Computed values

HSE06 on r²SCAN+rVV10 geometries predicts that a free-standing (010) film of 6 cation layers cut from polar orthorhombic (Pca21) ZrO2 (polar axis c, with 2 × (O replaced by NH) on each face per 27 Å² cell) (remark: not checked against measurements; the bare film is only metastable; sensitive to the arrangement of H) has a shift in bulk-based ionization potential from the bare-slab value (averaged over both surfaces) of -1.53 eV. HSE06 on r²SCAN+rVV10 geometries predicts that a freestanding (100)-oriented antipolar Pbca HfO₂ thin film with a thickness of 6 cation layers (hkl in the 10.0 × 5.2 × 5.0 Å cell setting, 2 HCl/26 Å² adsorbed on each face) (remark: not checked against measurements; the bare film is only metastable; sensitive to the arrangement of H) has a shift in bulk-based ionization potential from the bare-slab value (averaged over both surfaces) of 0.94 eV.